First-principles data

At the DD-RSH-CAM level, Pb_Mo in 2H-molybdenum ditelluride (remark: this charge state isn't settled) shows a distance from the Pb atom to its nearest neighbour, Te (charge -2) of 2.96 Å and a displacement of the Pb atom from the lattice site (charge -2) of 0.11 Å.